HSE03 gives CaMgPH (No. 166) (under biaxial strain of +1% in the (11-20) plane) a calculated min. direct gap of 2.924 eV, a ΔE vs. the undeformed cell of 1.218 meV/atom and an average in-plane stress (tensile positive) of 1.033 GPa.
SevenNet-0 (machine-learned potential) predicts that Ta2V2Si4SbP3 (No. 107) has a formation energy of -0.43 eV per atom.